First-principles data

## SiH2Cl2 adsorbed on AlN(0001) with OH on 3/4 of the top Al atoms and H2O on the remaining 1/4, 1.00 intact molecules per nm²
r2SCAN+rVV10 results
remark: the slab has an unscreened polarization field; the surface is metastable, as it has a lower form; at best metastable, as a reacted form is lower in r2SCAN+rVV10; a bond of the surface opens
shortest bond from adsorbate Si to surface O: 1.63 Å
smallest H-acceptor separation among surface-donated O-H···Cl hydrogen bonds: 2.13 Å
largest change in d(Si–Cl) from the free to the adsorbed molecule: 0.242 Å
largest change in d(Si–H) from the free to the adsorbed molecule: 0.026 Å